First-principles data

formula & case & method & remark & Zn 1s XPS binding energy shift from the all-Zn average (initial-state approximation, mean of the 16 sites coordinated to 4 O) [eV] & Zn 1s XPS binding energy shift from the all-Zn average (initial-state approximation, mean of the 6 sites coordinated to 5 O) [eV] \\
\hline
low-density a-InGaZnO4 (ρ = 5.53 g/cm³) & 24 Zn atoms, defect-free, melt-quenched sample 5 & r²SCAN & not checked against measurements; a learned potential made the glass & 0.02 & -0.12 \\